First-principles data

- one S atom on free-standing monolayer h-BN with a four-atom hole (one B and its three neighbours): r2SCAN+rVV10 (remark: not checked against measurements; roughly relaxed, and needn't be a minimum or a saddle) energy relative to the free atom held at the neck of the widest channel 1.15 eV